Simulation summary

| Formula | Space group | Case | Theory | Remark | Result |
|---|---|---|---|---|---|
| monoclinic ordered HfS1.5Te0.5 | No. 6 | sheet, 2 layers thick | HSE06+D3 | - | average nearest-neighbor distance ⟨dNN⟩ 2.584 angstrom; geometric thickness (center to center of the outermost atoms) 9.749 angstrom; mean interlayer distance 6.460 angstrom |
| cubic Fe3Ge(110) surface | No. 225 | film 8.0 angstroms in thickness | r2SCAN | - | mean density of states in a window of roughly ±0.2 eV centred on EF 0.730 states/eV per atom; spin polarisation near the Fermi level -43.74 %; maximum site-projected spin moment 2.905 μB |
| triclinic Pt2Pd8Sn | No. 2 | neutral platinum vacancy (V_{Pt}), pure-element reservoirs, 33-atom supercell | HSE06 | doubtful: it includes the strain energy of another functional's geometry | energy of formation 1.5 eV |
| orthorhombic ordered Ga0.2Al0.8As0.2Sb0.8(100) surface | No. 44 | film 8.6 angstroms in thickness | rev-vdW-DF2 | doubtful: it includes the strain energy of another functional's geometry | γ_surf 0.7 J/m^2 |
| tetragonal CaAg2GeSi | No. 107 | - | PBEsol | without LO-TO splitting | ω_max(Γ) 374 1/cm |
| orthorhombic Ga3P2As | No. 31 | neutral gallium vacancy (V_{Ga}) (next to 1 As and 3 P), supercell of 24 atoms | r²SCAN-L | - | theoretical largest energy gap near the Fermi level 1.113 eV; theoretical energy of the lowest unoccupied state relative to the highest occupied state 0.000 eV |
| rhombohedral Hf3NbN4 | No. 166 | tantalum substituting for niobium (Ta_{Nb}), substituted fraction x = 1/4 | HSE06 | - | mean density of states in a window of roughly ±0.4 eV centred on EF 0.265 states/eV per atom |
| CuIn2Se3Cl | Cm | - | SevenNet-l3i5 (machine-learned potential) | - | formation energy from the elements -0.6 eV atom⁻¹ |